Q: What does PBE+D3(BJ) give for a sheet of 2H-SnS2 (P-3m1) (1 layer)?
A: The hole conductivity effective mass (directional harmonic mean) is 0.460 m_0.

Task: estimate the DFT-PBE result for a neutral Al(In) center (4-fold site) in AlGaIn₂O₆ (Cm) (30-atom simulation cell).
Answer: mean outward relaxation of the nearest neighbours around the defect -0.249 angstrom and largest displacement of a host atom 0.369 angstrom